DFT results

With DFT-r2SCAN, we obtain for the (B_{Al}–Zr_{Al}) defect complex in AlN (in the q = +1 charge state) (remark: such values missed their lab check) a N 1s EB(defective) − EB(pristine) in the initial-state picture for an atom 1.1 Å from the defect centre of 0.97 eV, a N 1s EB(defective) − EB(pristine) in the initial-state picture for an atom 2.2 Å from the defect centre of 0.91 eV, a N 1s EB(defective) − EB(pristine) in the initial-state picture for an atom 2.3 Å from the defect centre of 0.78 eV, a N 1s binding energy shift from the defect-free crystal in the initial-state approximation, for one atom 2.6 Å from the defect centre (lower value of 2 site types at this distance) of 0.76 eV, a N 1s BE(defective) − BE(pristine), initial state only, single atom, higher-valued of 2 kinds of site at 2.6 Å from the defect centre of 0.86 eV and a N 1s EB(defective) − EB(pristine) in the initial-state picture for an atom 3.0 Å from the defect centre of 0.75 eV.